DFT results

- MFM capacitor at V = 0 (film: Pca21 HfO₂ (001), both electrodes: WN (0001) with N termination), 8 cation planes thick, NiAs-type WN strained to fit the film, abrupt single-domain model, polarization counted from cubic fluorite: RPBE on r²SCAN+rVV10 geometries (remark: the same calculation in r2SCAN+rVV10 missed its lab check; the electrode is strained by up to 6.7%; an electrode reconstructed; includes any change in the interface's bonding) ferroelectric modulation of the electron barrier height (polarisation away from minus towards the electrode) -2.41 eV
- rutile GeO2 (P42/mnm), vacancy of Ge, charge -3, spin 1/2, about C1 symmetry, nucleus: Ge with 6 O at 1.86 to 1.92 Å, 1.92 Å from the atom with the most spin: HSE06 hybrid DFT (remark: the isotropic part lacks core polarization) ⁷³Ge isotropic HF parameter a 10.8 MHz, anisotropic ⁷³Ge hyperfine coupling constant b (A∥ = a + 2b) 0.28 MHz
- low quartz (SiO₂), C_O–Hᵢ pair, in its lowest form at each charge: HSE06 hybrid DFT (remark: not checked against measurements) relaxation volume ΔV_rel of the -1 charge state, Fermi energy at the valence band edge 14.0 Å3, relaxation volume ΔV_rel of the -1 charge state, Fermi energy at the conduction band edge -2.8 Å3, sensitivity of the defect formation energy to biaxial tensile strain in the (001) plane, charge state -1, electron chemical potential at the VBM -65 meV/%, strain derivative of the defect formation energy for uniaxial stress along [100] (tensile strain positive), charge state -1, EF at the VBM, minimum over defect orientations -49 meV/%, max ∂E_form/∂ε for [100] uniaxial stress, tension positive, maximum taken over orientations, charge state q = -1, εF = VBM -22 meV/%
- gas-phase silylation reaction SnCl₂ + SiH₄ → Sn(SiH₃)Cl + HCl: CCSD(T)//ωB97X-D3(BJ) (remark: not checked against measurements) molar reaction enthalpy ΔrH at T = 298 K 132.9 kJ mol⁻¹
- cubic intermetallic NiAl (Pm3̄m), Li_Ni, rich limits set by the pure elements or spontaneous vacancies, ignoring other compounds: PBEsol on r²SCAN geometries (remark: not checked against measurements) solution energy of Li under Ni-rich conditions, relative to bulk Li 0.95 eV, solution energy of Li under Al-rich conditions, relative to bulk Li -0.17 eV
- hydrogenated amorphous silicon carbide (a-SiC:H, 42 at.% H, Si₄₀C₄₄H₆₀ cell), reaction Si-C + HF → Si-F + H-C of one molecule with one Si-C bond, at the bond with the lowest transition state found: rev-vdW-DF2 on r²SCAN+rVV10 geometries (remark: barely checked against measurements; the glass is a bond-switching model; probably about 0.2 eV too low, to judge by coupled cluster on molecules) reaction barrier measured from the molecule's most stable state beside the bond 0.89 eV
- bare TiN(100), reaction Mo(PhEt)2 → C16H19Mo* + H* (by C-H scission, on the surface's metal atoms; Mo(PhEt)2 = bis(ethylbenzene)molybdenum) at a full inhibitor layer of trimethoxy(propyl)silane (bound by Si(nPr)(OMe)3 → SiC5H13O2* + CH3O*; 1.7 per nm²), less one molecule per cell,, 1.78 nm² cell: r²SCAN+rVV10 (remark: an unconfirmed saddle; its electronic state is in doubt) C–H distance of the forming or breaking bond in the activated complex 1.69 Å, H–Ti distance of the forming or breaking bond in the activated complex 2.82 Å, C–Ti distance of the forming or breaking bond in the activated complex 2.27 Å
- wurtzite AlN (P6₃mc), O_N–V_Al pair, charge +1, spin 3/2, about Cs symmetry, nucleus: Al with 4 N at 1.87 to 1.88 Å, 1.88 Å from the atom with the most spin, mean of 2 alike, the higher in isotropic coupling's size of 2 such: HSE06 hybrid DFT (remark: a state with opposed spins is lower; the ground state is unsure; the sign means little, as η is near 1) ²⁷Al CQ -2.80 MHz, η 0.93